crystal  symmetry  case  theory  computed band-gap energy [eV]
SrCuGe (11-20) surface  P63/mmc  film thickness 8.3 Å  r²SCAN  0.00
K2CdSbH (010) surface  P21/m  film thickness 9.6 Å  r²SCAN  1.68